1. PtRbO₆I (No. 149): MACE-MPA-0 (machine-learned potential) compression modulus 45 GPa
2. NiPt₂Si₃ (No. 160), -1% biaxial strain in the (11-20) plane: HISS volume 14.9 A^3/atom
3. AlPt₂Ti (No. 225): PBEsol volume 15.0 A^3/atom
4. NiCs₂BrCl₅ (No. 107), +1.2% biaxial strain in the (001) plane: sX-LDA calculated band gap 1.36 eV